compound & symmetry & method & remark & heat of formation [eV atom⁻¹] \\
\hline
Hf$_2$Zr$_3$Rh & R$\bar{3}$m & DFT (r2SCAN) & - & -0.22 \\
Ca$_4$PBiBrCl & P2/m & r2SCAN+D3(BJ)-ATM & - & -1.72 \\
ZnAl$_4$As$_4$Se & R3m & optB88-vdW & doubtful: it includes the strain energy of another functional's geometry & -0.60 \\
Ti4Ta3VMn2 & Amm2 & hybrid DFT (HSE06) & doubtful: it relaxed to a cell whose proportions differ from the given one's by over 8% & 0.27 \\